- SnCu2Tl2Te4(112) surface in Ibam, #72: r2SCAN+rVV10 work function φ 4.74 eV
- Bi2In5Te(112) surface in I4/mcm, #140: r2SCAN+rVV10 work function φ 4.20 eV
- CoFeB(110) surface in Fmmm, #69: r²SCAN work function φ 4.22 eV
- CdZr2(110) surface in I4/mmm, #139: r²SCAN work function φ 3.61 eV
- Cu7Ge3 in C2/m, (510) surface: r²SCAN work function φ 4.67 eV
- MgNiIn4 in Cmcm, (112) surface, no spin: r2SCAN+rVV10 work function φ 4.11 eV
- B2 CoHf(210) surface in Pm-3m, #221: r²SCAN work function φ 3.91 eV
- AlZn(10-11) surface in R-3m, #166: r2SCAN+D4 work function φ 4.24 eV
- Pt3Pa(10-13) surface in P63/mmc, #194: r²SCAN work function φ 4.53 eV
- Zr6CuO in P-1, (010) surface: r²SCAN work function φ 3.36 eV
- MoNbB(101) surface in Cmcm, #63: r²SCAN work function φ 4.53 eV
- HfZr4N in C2/c, (71-1) surface: r²SCAN work function φ 3.31 eV
- ordered Hf2In2.5Al0.5(211) surface in P4/m, #83: r²SCAN work function φ 4.22 eV
- NiFe2B(101) surface in Pnma, #62: r²SCAN work function φ 4.55 eV
- Hg8Bi in I4/mmm, (211) surface: r2SCAN+rVV10 work function φ 4.25 eV
- La3Si2O(010) surface in C2/c, #15: r²SCAN work function φ 2.55 eV